α-cristobalite SiO2(101) with 4.9 single silanols per nm², reaction O-H* + AlMe2Cl → O-AlMe2* + HCl (first ligand exchange), 1.63 nm² cell by transition-state theory on rev-vdW-DF2//r2SCAN+rVV10 (remark: r2SCAN+rVV10 missed its lab check on barriers) -> log10 reaction rate (s⁻¹ per free site, from the gas, 1 Torr, 400 °C) 3.9, lg(k/s⁻¹) for passage over the barrier from the adsorbed state at 100 °C 4.8, lg(k/s⁻¹) for passage over the barrier from the adsorbed state at 200 °C 6.4, lg(k/s⁻¹) for passage over the barrier from the adsorbed state at 300 °C 7.5, lg(k/s⁻¹) for passage over the barrier from the adsorbed state at 400 °C 8.2
otherwise H-terminated Ge(110), reaction GeH3Cl(g) → GeH3* + Cl* (dissociative adsorption) at two bonded surface atoms (bare Ge and bare Ge), 1.36 nm² cell by transition-state theory on HSE06-D3(BJ)//r2SCAN+rVV10 with a ωB97M-V cluster correction (remark: r2SCAN+rVV10 missed its lab check on barriers) -> base-10 logarithm of the per-site rate (s⁻¹, per free site) of barrier crossing from the gas at 1 Torr and 300 °C 1.6, base-10 logarithm of the per-site rate (s⁻¹, per free site) of barrier crossing from the gas at 1 Torr and 400 °C 1.6, base-10 logarithm of the per-site rate (s⁻¹, per free site) of barrier crossing from the gas at 1 Torr and 500 °C 1.6, common logarithm of the rate constant in s⁻¹ for the adsorbed reactant to cross the barrier at 300 °C 7.7, common logarithm of the rate constant in s⁻¹ for the adsorbed reactant to cross the barrier at 400 °C 8.3, common logarithm of the rate constant in s⁻¹ for the adsorbed reactant to cross the barrier at 500 °C 8.8
dimerized Si(100)-(2×1) with one terminal Si-H bond per dimer atom, etch step (*Si)2(*SiH)Si• + CH3Cl(g) → (*Si)2(*SiH)SiCl + CH3(g) (the dangling bond taking Cl from CH3Cl), 1.18 nm² cell by transition-state theory on HSE06-D3(BJ)//r2SCAN+rVV10 with a CCSD(T) cluster correction (remark: this method missed its lab check on barriers; semilocal DFT tends to lower or remove radicals' barriers) -> log10 reaction rate (s⁻¹ per free site, from gas, 1 Torr, 25 °C) -2.1, log10 reaction rate (s⁻¹ per free site, from gas, 1 Torr, 250 °C) 0.4, log10 reaction rate (s⁻¹ per free site, from gas, 1 Torr, 600 °C) 2.0, log10 of the rate constant in s⁻¹ for passage from the adsorbed state through the TS at 25 °C 3.4, log10 of the rate constant in s⁻¹ for passage from the adsorbed state through the TS at 250 °C 7.4, log10 of the rate constant in s⁻¹ for passage from the adsorbed state through the TS at 600 °C 9.5
β-Si3N4(0001) slab with 6.0 NH2 and 6.0 NH surface sites per nm², reaction N-Ti(NMe2)3* + N2H4 → N-Ti(NMe2)2(NHNH2)* + HNMe2 (co-reactant's ligand exchange; following N-H* + Ti(NMe2)4 → N-Ti(NMe2)3* + HNMe2; the grafted Ti is bonded to one NH of the surface), 1.50 nm² cell by transition-state theory on HSE06-D3(BJ)//r2SCAN+rVV10 with a ωB97M-V cluster correction (remark: r2SCAN+rVV10 missed its lab check on barriers) -> log10 reaction rate (s⁻¹ per free site, from the gas, 1 Torr, 100 °C) -4.0, log10 reaction rate (s⁻¹ per free site, from the gas, 1 Torr, 200 °C) -2.8, log10 reaction rate (s⁻¹ per free site, from the gas, 1 Torr, 300 °C) -1.9, log10 reaction rate (s⁻¹ per free site, from the gas, 1 Torr, 400 °C) -1.3, lg(k/s⁻¹) for passage over the barrier from the adsorbed state at 100 °C 0.1, lg(k/s⁻¹) for passage over the barrier from the adsorbed state at 200 °C 2.8